Calculated properties

PBEsol ΔSCF on r2SCAN+rVV10 geometries gives an N atom (in C4H13N2Si; bonded to 2 C and Si) of the adsorbed product of the step O-H* + SiH(NMe2)3 → O-SiH(NMe2)2* + HNMe2 on hydroxylated α-Al2O3(0001), with 5.1 terminal OH and 5.1 bridging OH per nm² (coverage 0.73 per nm²) (remark: not checked against measurements; the product may have lower forms) a N 1s XPS chemical shift vs. gas-phase SiH[N(CH3)2]3 (N bonded to 2 C and Si) of 0.08 eV.
r2SCAN ΔSCF predicts that a pair made of a N substitutional on O and a vacancy on the O sublattice in alpha-tin(II) oxide in P4/nmm, tetragonal (charge -1, atom: N with 4 Sn at 2.15 to 2.20 Å and 3 O at 2.77 to 2.78 Å, part of the defect) (remark: such values missed their lab check) has a N 1s binding energy minus that of nitrogen substituting for oxygen in charge state -1 of 0.12 eV, a N 1s BE shift due to initial-state effects, relative to the N-on-O defect at q = -1 of 0.24 eV and a N 1s XPS shift due to final-state effects (referenced to nitrogen substituting for oxygen in the -1 charge state) of -0.12 eV.
PBEsol ΔSCF on r2SCAN geometries predicts that a pair made of a Nb substitutional on Hf and N at an interstitial site in monoclinic hafnium(IV) oxide in P21/c, monoclinic (charge +2, atom: N with 2 O at 1.44 to 1.49 Å, 1 Nb at 2.07 Å and 1 Hf at 2.60 Å, part of the defect) (remark: such values missed their lab check) has a N 1s binding energy minus that of nitrogen substituting for oxygen in charge state -1 of 5.98 eV.
PBEsol ΔSCF on r2SCAN+rVV10 geometries predicts that an N atom (bonded to 2 C and Ta; N-C 1.45 Å, N-Ta 1.94 Å; one of 2 alike) of intact adsorbed Ta(NMe2)5 on clean (010)-oriented NiSi surface (Pnma convention, b shorter than a and c) (θ = 0.44 nm⁻²) (remark: not checked against measurements; the thin slab distorts; the surface is metastable, as it has a lower form; at best metastable, as a reacted form is lower; a charge-transfer final state, so the main line may lie higher) has a core-level N 1s binding-energy shift (relative to N bonded to 2 C and Ta in gaseous Ta(NMe2)5, a mean over 5 such atoms, after adding the adsorbate-free surface's work function) of 1.09 eV.
PBEsol ΔSCF on r2SCAN+rVV10 geometries predicts that an N atom (bonded to H and 2 Si, and to Ta of the surface) of intact adsorbed SiMe3(NHSiMe3) on bare Ta(110) (coverage 0.81 per nm²) (remark: not checked against measurements) has a core-level N 1s binding-energy shift (relative to N bonded to H and 2 Si in gaseous SiMe3(NHSiMe3), after adding the adsorbate-free surface's work function) of 0.61 eV.
PBEsol ΔSCF on r2SCAN+rVV10 geometries predicts that an N atom (in C2H6N; bonded to 2 C, and to Ga of the surface) of the adsorbed product of the step Hf(NMe2)3* → Hf(NMe2)2* + NMe2* (earlier: Hf(NMe2)4 dissociates at its bond to NMe2) on bare non-crystalline InGaZnO4 (θ = 0.86 nm⁻²) (remark: not checked against measurements; one small patch, and a learned potential made the glass; the product may have lower forms) has a N 1s CLS vs. the N site with one Hf and 2 C as bonded neighbours in gas-phase TDMAHf of 0.49 eV.
r2SCAN ΔSCF on r2SCAN+rVV10 geometries predicts that an N atom (in C6H18N3Ti; bonded to 2 C and Ti; one of 3 alike) of the adsorbed product of the step O-H* + Ti(NMe2)4 → O-Ti(NMe2)3* + HNMe2 on Si0.5Ge0.5(100), with OH on each dimer's Si and H on its Ge, on alternate sides of the row (coverage 0.82 per nm²) (remark: not checked against measurements; one random arrangement of the alloy; the product may have lower forms) has a N 1s core-electron binding energy shift ΔCEBE relative to N with 2 C and Ti as bonded neighbours in Ti(NMe2)4 vapour of -0.48 eV, an initial-state part of the N 1s shift (relative to N bonded to 2 C and Ti in gaseous Ti(NMe2)4) of 0.53 eV and a final-state (screening) part of the N 1s shift (relative to N bonded to 2 C and Ti in gaseous Ti(NMe2)4) of -1.01 eV.
r2SCAN ΔSCF on r2SCAN+rVV10 geometries predicts that an N atom (in C2CoNO3; bonded to O and Co) of the adsorbed product of the step Co(CO)3(NO) → Co(CO)2(NO)* + CO on β-Si3N4(0001) termination carrying 6.0 NH2 + 6.0 NH per nm² (θ = 0.67 nm⁻²) (remark: not checked against measurements; the product may have lower forms; less sure, as electrons probably drifted into a level that the hole pulls down) has a N 1s core-level shift (CLS) from the N with O and Co as bonded neighbors in an isolated Co(CO)3(NO) molecule of -3.27 eV and a final-state effect on the N 1s CLS relative to gaseous Co(CO)3(NO) (N bonded to O and Co) of -1.10 eV.